Simulation summary

Crystal & Case & Functional & Remark & Lattice part of the thermal conductivity at 300 K with 1 × 10²¹ defects per cm³ [W/(m K)] \\
\hline
β-silicon carbide & Pb substituting for C (PbC), q = +3, 3 unpaired spins, without phonon-carrier scattering & r2SCAN + T-matrix and Boltzmann transport & this method missed its lab check on dopants that give free carriers; the defect's scattering is probably a little low; leaves out scattering by the defect's spin or reorientation; rough, as it's largely extrapolated to long waves & 35.6 \\